H$_{2}$* → 2 H* on Al/Sc-terminated Al$_{3}$Sc(111) with 4.3 N(CH$_{3}$)$_{2}$ per nm² preadsorbed, A = 1.16 nm² | optB88-vdW//rev-vdW-DF2 (remark: not checked against measurements) | reaction energy with each species adsorbed separately -0.28 eV
monoclinic HfO$_{2}$ in P2$_{1}$/c, N-Nb pair (N$_\text{i}$–Nb$_\text{Hf}$), charge -1, spin 1/2, about C1 symmetry, nucleus: O with 3 Hf at 2.14 to 2.24 Å and 1 Nb at 2.23 Å, 2.23 Å from the atom with the most spin | HSE06 (remark: this charge is never the stable one) | ¹⁷O Fermi contact term -0.34 MHz | electron–nuclear dipolar coupling constant T for ¹⁷O (A∥ = A$_{iso}$ + 2T) -4.05 MHz | nuclear quadrupole coupling constant of ¹⁷O -1.03 MHz | asymmetry parameter η 0.10 | Voronoi atomic spin population ρ 0.038 electrons | PAW-sphere p spin population of the atom 0.010 electrons
monoclinic ZrO2 in P21/c, F on O's site next to Si on Zr's site, charge 0, spin 1/2, on the O site with 4 Zr at a mean 2.21 Å, about C1 symmetry, nucleus: Si with 3 O at 1.66 to 1.68 Å, part of the defect and with the most spin | PBEsol on HSE06 geometries (remark: this charge is never the stable one) | Voronoi atomic spin population ρ 0.563 electrons
BN, recoiling N atom, hexagonal BN structure, bonded to 3 B, 192-atom cell at 0 K, at r2SCAN+rVV10's lattice, kicked along [0.76 -1 0.24 -0.22], 24° from pointing at a bonded neighbour, on a line that passes 0.6 Å from the B atom 1.3 Å ahead, one trajectory after a recoil of 32.6 eV | r2SCAN molecular dynamics | elapsed time t at peak PE 30.8 fs | PKA displacement at the potential energy maximum 2.25 Å | minimum B–B distance reached in the cell 1.69 Å | d$_{min}$(B–N) reached in the cell 0.98 Å | minimum N–N distance reached in the cell 1.40 Å
hydroxylated α-Al$_{2}$O$_{3}$(0001) surface with 15.3 bridging OH groups per nm², band of the C-C stretch of CH bonded to two C and Ru (mixed with the bend of CH bonded to two C and Ru; the lower in wavenumber of 2 such; 2 modes per cell) at the reacting site after the step O-H* + Ru(EtCp)2 → O-Ru(EtCp)* + EtCpH, simulation cell of 1.4 nm² | r2SCAN+rVV10 (remark: the product may have lower forms) | average length of the bonds undergoing the stretching vibration 1.438 Å | interatomic force constant along the bond axis, from the Cartesian Hessian 26.8 eV/Å² | share of the assigned vibration in the band 52 %
a-In-Zn-O (cation ratio In:Zn = 1:1), O atom (of a hydroxyl; neighbours In at 2.08 Å (which has 5 O), In at 2.32 Å (6 O), In at 2.39 Å (6 O); H at 1.013 Å; 1.01 Å from the defect) at interstitial H (charge +1; as a hydroxyl; nearest metals Zn at 2.5 Å, In at 2.6 Å, In at 2.6 Å, In at 2.7 Å and In at 3.1 Å) | HSE06 ΔSCF on r2SCAN geometries (remark: a learned potential made the glass; includes a lasting rearrangement of the glass; without the cell's charged background, about 0.2 eV higher per unit of positive charge) | O 1s core-level shift (CLS) from the mean O binding energy in the pristine film 1.36 eV
SiHCl$_{3}$_ad on the Si termination of tetragonal MoSi$_{2}$(112) already bearing Br adatoms at an areal density of 6.5 nm⁻², A = 1.24 nm² | rev-vdW-DF2 (remark: this method missed its lab check on clean surfaces; the surface itself rearranges; the layer rearranges into a lower form than its reference) | energy of adsorption (negative = exothermic) -0.30 eV | change in adsorption energy relative to the clean surface (positive = weaker binding) 0.10 eV
β-Si3N4(0001) with 6.0 NH2 and 6.0 NH per nm², reaction N-Zr(C5H5)(NH2)2* + NH3 → N-Zr(NH2)3* + CpH (co-reactant's ligand exchange; following N-H* + ZrCp(NMe2)3 → N-Zr(C5H5)(NMe2)2* + HNMe2 and then N-Zr(C5H5)(NMe2)2* + NH3 → N-Zr(C5H5)(NH2)(NMe2)* + HNMe2 and then N-Zr(C5H5)(NH2)(NMe2)* + NH3 → N-Zr(C5H5)(NH2)2* + HNMe2; the grafted Zr is bonded to one NH of the surface), 1.50 nm² cell | RPBE//r2SCAN+rVV10 (remark: not checked against measurements) | energy of adsorption of the unreacted species (exothermic taken as negative) -0.03 eV | ΔE from infinitely separated reactants to infinitely separated products 0.56 eV | overall reaction energy at the most favourable site found (isolated reactants → isolated products) 0.69 eV | reaction energy ΔE$_{r}$ before product desorption, referenced to the separated reactants 0.74 eV | ΔE$_{des}$ (gaseous product) -0.18 eV
the gas-phase dissociative electron attachment e⁻ + Si(OMe)3(acac) → Si(OMe)3⁻ + acac, acac: acetylacetonato | ωB97M-V//ωB97X-D3(BJ) (remark: not checked against measurements) | minimum energy thermochemically required for the reaction at 0 K 2.96 eV
bixbyite Y$_{2}$O$_{3}$ exposing an adsorbate-free (111) plane, surface Y atom (bonded to 5 O, and to Cl of the adsorbate; 1.1 Å below the adsorbate-free surface's top heavy atom; Y-O 2.17 to 2.55 Å, Y-adsorbate Cl 2.91 Å) beside reacted HfCl4 (split into Cl3Hf (on O and Y) and Cl (on Y)), surface concentration Γ = 0.52 nm⁻² | r2SCAN on r2SCAN+rVV10 geometries (remark: other products may be lower) | net Bader charge of the yttrium atom in the ground state 2.20 e | Bader charge of Y with the core hole (hole charge included) 2.49 e
W at the coincidence-site-lattice interface Rh(111)/bcc Ta(110), 0.75 nm² of interface per solute atom, supercell with 6:5 surface cells, rotation angle 19.5°, in-plane strains in Ta of -0.4% and -2.4% | r2SCAN (remark: this method missed its lab check; an idealized interface, with no sites tried inside the Ta; the host has moments that may be an artifact; the conductor would break within itself first) | change in Griffith work of interfacial separation per solute atom (Rice-Wang, negative if embrittling), solute on the rhodium fracture surface -0.53 eV | change in work of separation per unit area (solute on the Rh fracture surface) -0.11 J/m²
ZnO, N-Cu pair (N$_\text{O}$–Cu$_\text{Zn}$), charge -1, spin 1/2, about C3v symmetry, nucleus: Zn with 4 O at 1.95 to 1.99 Å, 3.22 Å from the atom with the most spin, mean of 6 alike | HSE06 (remark: the isotropic part lacks core polarization) | smallest-magnitude principal value of the ⁶⁷Zn hyperfine tensor -0.74 MHz | middle ⁶⁷Zn A-tensor principal value (ordered by magnitude) -0.99 MHz | zinc-67 hyperfine interaction along the principal axis of strongest coupling -1.04 MHz
CH2NH adsorbed on Al/Ru-terminated RuAl(110) | rev-vdW-DF2 | ΔZPVE on adsorption 0.02 eV | net Bader charge of the adsorbate -0.75 e | ΔΦ upon adsorption (1 adsorbate per 1.01 nm²) -0.51 eV | highest adsorbate normal-mode frequency (harmonic approximation) 3377 1/cm
oxidative addition IrCl(CO)$_{3}$(g) + HI(g) → IrHClI(CO)$_{3}$(g) | CCSD(T)//ωB97X-D3(BJ) (remark: the same calculation in ωB97M-V missed its lab check on transition metals' reaction enthalpies; the path may end in a higher isomer of the product) | ΔH of reaction at 298 K -72.7 kJ/mol
a-Ga-Zn-O (cation ratio Ga:Zn = 1:2), O atom (neighbours Ga at 1.81 Å (which has 4 O), Zn at 1.90 Å (4 O), Zn at 1.95 Å (5 O)), non-defective cell, melt-quench realization 2, spectrum broadened by 1 eV, photon energies calibrated using the experimental ZnO peak | r2SCAN with half a core hole (remark: not checked against measurements; a learned potential made the glass) | O K-edge XAS peak cross-section (1st of 2 peaks) 1.14 Mb | O K-edge absorption cross section at the 2nd of 2 peaks 1.14 Mb
Mg/Sn co-doped zinc-blende GaN (16.7% Mg and 16.7% Sn, as fractions of cation sites), stress-free, Ga$_{32}$Mg$_{8}$Sn$_{8}$N$_{48}$ SQS supercell, one configuration | r2SCAN+rVV10 | volume/cation 24.24 Å³
Ru(cyclo[CH2CHCHCHCHCH])(CO)3 adsorbed on Ru(10-15) precovered with 5.9 CO per nm², A = 1.69 nm² | rev-vdW-DF2 (remark: this method missed its lab check on clean surfaces; an adsorbate's ring lies on the surface, and has nearly left its metal; an adsorbed state may be short-lived) | formation energy w.r.t. Ru(s) + CH$_{4}$(g) + H$_{2}$O(g) + H$_{2}$(g) 7.85 eV | change in adsorption energy relative to the clean surface (positive = weaker binding) 0.44 eV
a-In-Ga-O (cation ratio In:Ga = 1:1), O atom (bonded to 2 In and 1 Ga; 3.79 Å from the defect) at an O vacancy with one H 2.1 Å away (charge -1; as H on metal; the missing O was bonded to 1 In and 2 Ga; the metals nearest to the vacant site are Ga at 1.4 Å, In at 1.7 Å, Ga at 2.5 Å, Ga at 3.4 Å and Ga at 3.4 Å) | LAK on r2SCAN geometries (remark: such values missed their lab check; a learned potential made the glass; the structure isn't a minimum in HSE06; metals trap two of the electrons, and in HSE06 such forms are almost never as stable as charge +1) | ¹⁷O C_Q 4.51 MHz
amorphous-phase InGaZnO$_{4}$, O atom (neighbours Ga at 1.84 Å (which has 4 O), Ga at 1.90 Å (4 O), In at 2.24 Å (4 O); 3.72 Å from the defect) at an O vacancy holding one H (charge 0; as H on metal; the missing O was bonded to 3 In and 1 Zn; nearest metals Zn at 1.8 Å, In at 1.9 Å, In at 2.3 Å, In at 2.3 Å and Ga at 3.5 Å) | LAK on r2SCAN geometries (remark: a learned potential made the glass; it may ionize in a larger cell; this form is never the stable one in HSE06) | atomic s spin population ρ$_{s}$ in the PAW sphere 0.007 electrons | atomic p spin population (PAW sphere) 0.031 electrons
HfSiO4 in I41/amd, La on Hf's site next to Ti on Hf's site, charge +1, spin 1, about C1 symmetry, nucleus: O with 1 Si at 1.65 Å and 1 Hf at 2.08 Å, 7.05 Å from the atom with the most spin | HSE06 | principal component of A(¹⁷O) with the smallest absolute value 15.2 MHz | ¹⁷O principal hyperfine coupling constant (middle by magnitude) 15.7 MHz | oxygen-17 hyperfine interaction tensor eigenvalue farthest from zero -118 MHz | core spin-polarisation contribution to A$_{iso}$(¹⁷O) 37.4 MHz
diamond cubic Si in Fd-3m, Au on Si's site next to Sb on Si's site, charge 0, spin 1, about C3v symmetry, nucleus: Si with 3 Si at 2.31 to 2.35 Å and 1 Au at 2.39 Å, 2.39 Å from the atom with the most spin, mean of 3 alike | HSE06 (remark: the ground state is unsure; the isotropic part lacks core polarization) | isotropic hyperfine constant a(²⁹Si) -49.0 MHz | ²⁹Si dipolar hyperfine coupling T (A∥ = a$_{iso}$ + 2T) -15.3 MHz
polar Pca2_1 ZrO$_{2}$(111) slab between the (0001) faces of two rhenium electrodes shorted together, 6 cation layers thick, hcp Re strained to match the film, abrupt interfaces, single domain, polarization relative to cubic fluorite | TASK on r2SCAN+rVV10 geometries (remark: the same calculation in HSE06 missed its lab check) | electron barrier height for polarization directed away from the interface 1.69 eV | electron Schottky barrier height with polarization pointing toward the interface 1.43 eV | hole injection barrier at the electrode from which the polarization points away 3.40 eV | Φ$_{p}$ (P pointing toward the interface) 3.66 eV
O vacancy complexed with OH near the Si$_{4}$O$_{5}$N$_{2}$-Si(001) interface, 0.3 Å from interface 1 on the amorphous Si$_{4}$O$_{5}$N$_{2}$ side | HISS (remark: one site in one model; shallow levels aren't counted; a lower structure may be missing; a nearby site is lower; a lower state of another sort isn't counted; its depth differs with its charge) | equilibrium charge state at E$_{F}$ = E$_{VBM}$ of Si 1 e | stable charge state at the Si CBM -1 e
gallium dangling bond back-bonded to three N atoms with an Br atom added, near the interface of Si$_{3}$N$_{4}$ on the polar faces of GaN, 0.6 Å deep in GaN, interface 1, Ga-face (0001) GaN/Si$_{3}$N$_{4}$ | HSE06 (remark: one site in one model; shallow levels aren't counted; a lower structure may be missing; the passivant also bonds to other atoms; the carrier is trapped on other atoms nearby) | equilibrium charge state with E$_{F}$ = E$_{VBM}$ of GaN 1 e | q(E$_{F}$ = E$_{CBM}$), GaN 0.00 e